compound; space group; system; method; remark; result
amorphous In-Zn oxide (In:Zn = 1:2); -; "In atom (neighbours O at 2.09, 2.12, 2.13, 2.15 and 2.18 Å; nearest metal Zn at 3.03 Å; 6.41 Å from the defect) at an O vacancy holding one H (charge 0; as H on metal; the missing O was bonded to 1 In and 2 Zn; nearest metals Zn at 1.8 Å, Zn at 2.0 Å, In at 2.1 Å, In at 3.2 Å and Zn at 3.3 Å)"; LAK on r2SCAN geometries; "a learned potential made the glass; it may ionize in a larger cell; this form is never the stable one in HSE06"; "s-projected atomic spin population (PAW sphere) 0.004 electrons; atomic p spin population (PAW sphere) 0.002 electrons; net spin of d character in the atom's projector augmented-wave sphere 0.001 electrons"
pseudomorphic Zn on Ag(111); -; -; r2SCAN+rVV10; -; "pseudomorphic strain of the layer relative to its own hexagonal close-packed (0001) plane (positive when stretched) 11.1 %; biaxial misfit strain relative to fcc (111) at equal atomic volume (tensile positive) 6.0 %"
fluorinated anatase TiO2(101) surface bearing 10.3 F per nm²; -; reaction TiCl3* + F* + SiCl4(g) → TiCl4* + SiFCl3(g) at a top Ti atom (originally bonded to 4 O and 2 F), 1.16 nm² cell; ωB97M-V//r2SCAN+rVV10; "not checked against measurements; a state may be metastable"; reaction energy of the ligand's uptake -0.20 eV
one Sn atom on free-standing monolayer 1H-MoS2 with a 21.8° tilt boundary of pentagons and heptagons, with S-S bonds; -; where it lands; r2SCAN+rVV10; this method missed its lab check; normal distance to the central plane of the 2D layer 3.25 angstrom
Ti2Pd3; Cmcm, no. 63; r2SCAN structure, axes c < b < a; r²SCAN; -; "resistivity–mean free path product for transport along a, constant-λ approximation 21.8 ×10⁻¹⁶ Ω m²; ρ₀λ product along b (constant mean free path approximation) 15.9 ×10⁻¹⁶ Ω m²; ρ₀λ product along c (constant mean free path approximation) 14.4 ×10⁻¹⁶ Ω m²; ρλ (constant λ, from direction-averaged σ) 16.8 ×10⁻¹⁶ Ω m²"
the reaction Al(C2H5)Cl2* → Al(C2H5)Cl* + Cl* on Al-terminated RuAl(100); -; -; harmonic transition-state theory on RPBE//rev-vdW-DF2; -; "log10 of the rate constant of the forward reaction in s⁻¹ at 200 °C 8.3; log10 of the rate constant of the forward reaction in s⁻¹ at 300 °C 9.1; log10 of the rate constant of the forward reaction in s⁻¹ at 400 °C 9.7; log10 of the reverse rate coefficient in s⁻¹ per surface site at 300 °C, for unit coverages of the reacting species 10.9; log10 of the reactive sticking coefficient at 300 °C 0.0"
zinc-blende InP; F-43m; C on In's site; HSE; "unreliable, as a larger cell changes the relaxation energy greatly; this method missed its lab check on levels"; mean phonon energy E_ph for capture of a hole by the 0 charge state 18 meV
bare TiN(100) surface relative to an amorphous Si3N4 surface with NH2 and NH densities of 4.3 and 4.3 nm⁻²; -; "initial uptake of bis(ethylcyclopentadienyl)ruthenium after the inhibitor N,N-dimethylaniline (100 Pa; a full layer wherever it stays), precursor at 10 Pa"; transition-state theory on r2SCAN+rVV10 (no better than guessing on published processes); "this method missed its lab check on sticking probabilities; first steps on ideal surfaces, not a film's selectivity; one patch of a glass that a learned potential made; the limits are for a further step that takes 1 s or no time; the slab has a lower form; this approach missed its lab check on selectivity"; "lower bound on log₁₀(r_TiN(100)/r_Si3N4) at 150 °C 16.6; lower bound on log₁₀(r_TiN(100)/r_Si3N4) at 250 °C 13.5; log10 of the TiN(100)/Si3N4 uptake rate ratio, upper limit, at 150 °C 21.8; log10 of the TiN(100)/Si3N4 uptake rate ratio, upper limit, at 250 °C 17.7"
MoO3(010) (α phase, bare surface); -; ligand transfer O* + BBr3 → O-BBr2* + Br*, which hands Br to a top Mo atom (originally bonded to 6 O), 1.29 nm² cell; r2SCAN+rVV10; the slab may be too thin; "Bader atomic charge of the reacting molybdenum atom in the transition-state structure 2.80 e; Bader atomic charge of the reacting oxygen atom in the transition-state structure -1.18 e; Bader atomic charge of the reacting boron atom in the transition-state structure 1.82 e; Bader atomic charge of the reacting bromine atom in the transition-state structure -0.45 e"
cubic boron arsenide; -; substitutional sodium impurity at the boron site; HSE; -; "minimum Na–B interatomic distance in charge state -2 2.30 angstrom; distance of the Na atom from the lattice site, charge -2 1.72 angstrom"
fifth transition state in the aqueous cleavage of the Si-N bond of Si(NHSiH3)2(NH2)-NH2 (a cluster model of silicon nitride) by water (helped by H3PO4); -; "3 further explicit waters, etchant at 1 mol/L, associative path; at this point: Si-O breaks"; ωB97M-V/SMD//B3LYP-D4; -; "Si–N(leaving group) Wiberg bond index 0.50; partial charge on the central Si from IAO population analysis 1.72 e; q_IAO(leaving N) -0.74 e"
gas-phase EI fragmentation PF2Cl + e⁻ → [PF2]⁺ + Cl + 2e⁻; -; -; B2GP-PLYP-D3(BJ)//ωB97X-D3(BJ); not checked against measurements; thermochemical onset at 0 K 12.45 eV